magnesium vanadium oxide MgV4O8 in Pm, no. 6 / r2SCAN+U / mean atomic volume 10.6 Å³/atom
EuPdSi3 in I4mm / r2SCAN meta-GGA / Si 3p orbital occupancy per atom 2.7 / EF-referenced center of mass of the occupied Si 3p partial DOS -3.93 eV
Sc2Zn5Ga intermetallic in Cmcm, no. 63 / r2SCAN meta-GGA / electronic DOS at the Fermi energy 0.48 per eV per atom
Rh2Ir2Pt in P-3m1 / r2SCAN meta-GGA / average interband ε₂ between 800 and 2500 nm 85